{"formula": "cubic Sr2Au6Si", "sg": "Fm-3m, no. 225", "xc": "r²SCAN", "interband ε2 (0.5 eV)": 55, "interband ε2 (0.75 eV)": 34, "interband ε2 (1 eV)": 33, "interband ε2 (1.25 eV)": 21, "interband ε2 (1.5 eV)": 11, "interband ε2 (2 eV)": 16}